First-principles data

2H-AuAlO2 (P63/mmc), (10-11) surface, ending in O (out of AuO) over Al, from the bulk band edges
functional: HSE06 hybrid DFT
E_vac − E_CBM: 5.4 eV

H6Na2Pt (Fm-3m, No. 225), Cd_Na
functional: r²SCAN with HSE06 band edges
remark: further charges may be stable
ZPL for capture of a valence-band hole (initial charge state 0): 3.65 eV
structural relaxation energy after a defect of charge 0 captures a hole: 0.97 eV
average phonon energy for hole capture in charge state 0: 40 meV
Huang–Rhys factor S (lower bound, hole capture, q = 0): 24.6
ΔE_b (classical, nonradiative hole capture, q = 0): 1.83 eV
luminescence peak if a centre of charge 0 captures a hole radiatively: 2.67 eV

In0.9Sc0.1NbO4 (P2/c, No. 13), random solid solution
functional: r2SCAN meta-GGA
formation energy per atom: -2.6 eV per atom

SeZn, C diffusing interstitially, charge state +2
functional: r2SCAN meta-GGA
remark: this method missed its lab check
ΔE_m for three-dimensional migration: 0.63 eV